{"compound": "InGaZnO4 in the amorphous phase", "system": "Ga atom (neighbours O at 1.83, 1.85 and 1.89 Å; nearest metal Ga at 3.10 Å; 2.04 Å from the defect) with the most spin in its sphere at an O vacancy (charge +1; the missing O was bonded to 1 In and 3 Ga; nearest metals Ga at 2.0 Å, Ga at 2.3 Å, Ga at 2.4 Å, In at 2.5 Å and Ga at 3.7 Å)", "method": "DFT (r2SCAN)", "remark": "not checked against measurements; a learned potential made the glass; it may ionize in a larger cell; this method's Ga and In couplings were 30 to 70% too small in two measured radicals; the isotropic part lacks core polarization; this form is never the stable one in HSE06", "isotropic hyperfine coupling a_iso of gallium-69 [MHz]": 2337, "⁶⁹Ga hyperfine tensor principal component with the smallest absolute value [MHz]": 2273, "⁶⁹Ga hyperfine coupling Ayy (intermediate-magnitude principal value) [MHz]": 2274, "largest-magnitude principal component of the gallium-69 hyperfine interaction [MHz]": 2465}
{"compound": "incoming H atom adsorbed on Mo(110) with 11.6 C per nm² already on the surface", "system": "surface cell area 1.12 nm²", "method": "rev-vdW-DF2", "remark": "the surface itself rearranges; the layer has a lower arrangement that the search missed; the search may have missed a lower arrangement of the layer; may include a further rebuilding of the surface", "smallest bond length between H of the adsorbate and Mo of the surface [angstrom]": 1.87}
{"compound": "gas-phase dissociative ionization e⁻ + InMe2(NMe2) → InMe(NMe2)⁺ + CH3 + 2 e⁻", "method": "r²SCAN-D4//ωB97X-D3(BJ)", "remark": "not checked against measurements", "thermochemical threshold at 0 K [eV]": 8.63}
{"compound": "θ-Al2O3", "system": "hafnium-on-aluminum substitution paired with a silicon-on-aluminum substitution, charge -1, Cs symmetry, atom: the defect's Si, with 4 O as neighbours", "method": "HSE06 at r²SCAN's lattice", "largest wavenumber from the one-atom partial Hessian (rest of the lattice frozen) [1/cm]": 527}
{"compound": "monocation [AuCl2(H2O)2]⁺ in water solution", "system": "S = 0 state in square-planar geometry", "method": "B3LYP-D4/C-PCM with no outer waters", "highest harmonic vibrational frequency [1/cm]": 3729}
{"compound": "Mg–Cd pair (neutral atoms, isolated)", "system": "lowest state found, positive when the dipole vector (− to +) points toward Cd", "method": "scalar-relativistic r²SCAN", "electric dipole moment at an internuclear distance of 1.8 Å [D]": 0.29, "electric dipole moment at an internuclear distance of 2 Å [D]": 0.24, "electric dipole moment at an internuclear distance of 2.2 Å [D]": 0.17, "electric dipole moment at an internuclear distance of 2.4 Å [D]": 0.09, "electric dipole moment at an internuclear distance of 2.6 Å [D]": 0.02, "electric dipole moment at an internuclear distance of 2.8 Å [D]": -0.05}
{"compound": "polar orthorhombic (Pca21) ZrO2", "system": "(001) film at +3% biaxial strain, uniform polarization reversal with oxygen crossing the cation planes, through Pbcm", "method": "DFT (LDA)", "remark": "not checked against measurements", "polarization reversal barrier [meV per formula unit]": 124.8, "spontaneous polarisation along c, taken as half the switched charge [μC cm⁻²]": 69.3}
{"compound": "unsupported 8-cation-layer HfO2 (-101) slab cleaved from the monoclinic P21/c phase", "system": "4 H2O adsorbed on each surface per 35 Å² cell", "method": "r²SCAN on r²SCAN+rVV10 geometries", "remark": "not checked against measurements; some molecules are loosely bound and turn easily; sensitive to the arrangement of H", "absolute vacuum-level difference between the two surfaces [eV]": 0.01}
{"compound": "amorphous SiO2 with 4.1 OH/nm²", "system": "dimethylbis(methylcyclopentadienyl)hafnium adsorbed on a full inhibitor layer of acetic acid (bound by AcOH + OH* → C2H3O2* + H2O; 3.4 per nm²), 10 Pa gas pressure, 1.45 nm² cell", "method": "transition-state theory on ωB97M-V//r²SCAN+rVV10", "remark": "not checked against measurements; one patch of a glass that a learned potential made; the slab has a lower form; with estimated vibrations", "log10 θ_mol,eq (fractional, non-reactive) at 250 °C": -5.9}
{"compound": "Cu", "space_group": "Fm-3m, no. 225", "system": "Cl_Cu at the unstable stacking fault along the 1/2[1-10] slip path on (110)", "method": "DFT (r2SCAN)", "chlorine Bader net charge at the nearest site to the fault plane [e]": -0.62, "d_min(Cl–X) at the site nearest the fault plane, X = any neighboring atom [angstrom]": 2.36, "Bader charge of Cl far from the fault [e]": -0.61, "shortest bond length of Cl in the bulk-like region away from the fault [angstrom]": 2.601, "V_rel (far from the fault) [Å^3]": 8.4}
{"compound": "(100)-oriented freestanding β-Ga2O3 (C2/m) film 6 cation layers thick", "system": "+2% biaxially strained bare slab, indexed to a 12.2 × 3.0 × 5.8 Å cell", "method": "LDA on r²SCAN+rVV10 geometries", "remark": "not checked against measurements", "surface formation energy (mean of both faces, relative to the equally strained crystal) [J m-2]": 0.86, "energy relative to the bulk β (C2/m) phase without strain [meV per cation]": 193.3, "energy of the equally strained crystal that it was cut from relative to the bulk β (C2/m) phase without strain [meV per cation]": 28.5, "absolute vacuum-level difference between the two surfaces [eV]": 0.00}
{"compound": "elementary step CH4* + * → CH3* + H* on Pt(111)", "method": "rev-vdW-DF2", "remark": "not checked against measurements", "ΔE of reaction with adsorbates at infinite separation [eV]": -0.12}